According to GFN1-xTB (tight binding), orthorhombic B3N2P [Imm2, orthorhombic] ((100) plane strained biaxially by -0.5%) has a volume of 7.7 Å³ per atom.
According to EAM (force field), hexagonal Cu3Ni2Ag [P6/mmm, hexagonal] has a shear modulus (Hill average) of 45.10 GPa, a Young's modulus (Hill average) of 121.7 GPa, an elastic constant C11 of 202.4 GPa, an elastic constant C12 of 104.6 GPa, an elastic constant C13 of 94.21 GPa and an elastic constant C33 of 216.9 GPa.